DFT results

Task: estimate the r2SCAN+rVV10 result for Ba2SrAl2Sb4 in C2/m.
Answer: mean energy of the filled antimony 5p states measured from the valence band edge -2.22 eV

Q: What does r2SCAN+rVV10 give for ordered Cs₀.₅Na₀.₅GaCl₄ in R-3?
A: The mean energy of the filled chlorine 3p states measured from the valence band edge is -1.08 eV.

Q: What does DFT (r2SCAN) give for Ag3MnSc3S8 in R-3m?
A: The mean energy of the filled sulfur 3p states measured from the valence band edge is -2.87 eV.

Task: estimate the r2SCAN+rVV10 result for the rubidium thallium cadmium iodide RbTlCdI₄ in P2₁/m.
Answer: mean energy of the filled cadmium 4d states measured from the valence band edge -7.66 eV, I 5p orbital occupancy per atom 5.5 and mean energy of the filled iodine 5p states measured from the valence band edge -1.13 eV

Q: What does r2SCAN+rVV10 give for AgNb2PS10 in C2/c?
A: The mean energy of the filled sulfur 3p states measured from the valence band edge is -3.69 eV.

Q: What does DFT (r2SCAN) give for ZnGeAsP in I212121?
A: The mean energy of the filled arsenic 4s states measured from the valence band edge is -10.96 eV, the As 4p orbital occupancy per atom is 3.9, the mean energy of the filled arsenic 4p states measured from the valence band edge is -3.01 eV, the P 3p orbital occupancy per atom is 4.0 and the mean energy of the filled phosphorus 3p states measured from the valence band edge is -3.33 eV.

Task: estimate the r2SCAN+rVV10 result for TlCdBrCl₂ in Cmcm.
Answer: mean energy of the filled bromine 4p states measured from the valence band edge -1.85 eV, Cl 3p orbital occupancy per atom 5.5 and mean energy of the filled chlorine 3p states measured from the valence band edge -1.83 eV

Task: estimate the r2SCAN+rVV10 result for WTeSe₃I in P-1.
Answer: mean energy of the filled selenium 4p states measured from the valence band edge -3.50 eV, I 5p orbital occupancy per atom 5.3 and mean energy of the filled iodine 5p states measured from the valence band edge -1.62 eV